Simulation summary

c-indium oxide, complex formed by N at the O position and Al at the In position (NO–AlIn), charge +2, spin 1/2, on the In site with 6 O at a mean 2.19 Å, about C1 symmetry, nucleus: In with 5 O at 2.10 to 2.17 Å, 3.04 Å from the atom with the most spin by PBEsol on HSE06 geometries (remark: the isotropic part lacks core polarization) → ¹¹⁵In isotropic hyperfine constant 3.94 MHz, ¹¹⁵In dipolar hyperfine coupling T (A∥ = A_iso + 2T) 5.31 MHz